r2SCAN+rVV10 predicts that a 6-atom Sb cluster on α-cristobalite SiO2(101) with 2.4 OSiMe3 and 2.4 OH per nm² (lowest flat-lying form) (remark: the flat form isn't level) has a d_min(Sb-Sb) in the cluster of 2.66 angstrom, a closest contact with a surface H atom of 3.24 angstrom, a net atomic charge summed over the cluster, Bader method of 0.08 e, a net Hirshfeld spin moment of the cluster of 0.0 μB and a cluster adhesion energy referenced to the unrelaxed gas-phase cluster in its supported shape (positive means bound) of 0.56 eV.